First-principles data

formula & system & theory & remark & result \\
\hline
a-In–Ga–Zn–O with cation ratio In:Ga:Zn = 1:1:2 & Zn atom (bonded to 4 O; 3.02 Å from the defect) at two interstitial H from a split H2 (charge 0; as one H on metal and a hydroxyl; the metals nearest to either H are Zn at 1.6 Å, Zn at 2.5 Å, In at 2.6 Å, In at 2.6 Å and In at 2.8 Å) & r²SCAN & such values missed their lab check; a learned potential made the glass & nuclear quadrupole coupling constant C_Q of ⁶⁷Zn -25.2 MHz; EFG asymmetry parameter η 0.59 \\
amorphous In-Zn oxide (In:Zn = 1:3) & Zn atom (bonded to 4 O; 3.74 Å from the defect) at interstitial H (charge -1; as H on metal; nearest metals Zn at 1.6 Å, Zn at 2.4 Å, Zn at 2.4 Å, Zn at 2.7 Å and Zn at 3.2 Å) & LAK on r2SCAN geometries & such values missed their lab check; a learned potential made the glass; usually not the lowest form at this charge; includes a lasting rearrangement of the glass & nuclear quadrupole coupling constant C_Q of ⁶⁷Zn -13.8 MHz \\
a-In–Ga–Zn–O with cation ratio In:Ga:Zn = 5:1:6 & Zn atom (bonded to 4 O; 3.74 Å from the defect) at two interstitial H from a split H2 (charge 0; as one H on metal and a hydroxyl; the metals nearest to either H are Zn at 1.7 Å, Zn at 1.8 Å, In at 2.7 Å, Zn at 2.7 Å and Zn at 2.7 Å) & r²SCAN & such values missed their lab check; a learned potential made the glass & nuclear quadrupole coupling constant C_Q of ⁶⁷Zn 18.4 MHz; EFG asymmetry parameter η 0.33 \\
a-In–Ga–Zn–O with cation ratio In:Ga:Zn = 2:1:3 & Zn atom (bonded to 4 O; 3.84 Å from the defect) at an O vacancy holding one H (charge -1; as H on metal; the missing O was bonded to 2 In and 2 Zn; nearest metals Zn at 1.7 Å, In at 1.8 Å, Zn at 2.0 Å, In at 2.4 Å and In at 3.5 Å) & LAK on r2SCAN geometries & such values missed their lab check; a learned potential made the glass; it may ionize in a larger cell; metals trap two of the electrons, and in HSE06 such forms are almost never as stable as charge +1 & nuclear quadrupole coupling constant C_Q of ⁶⁷Zn 16.2 MHz \\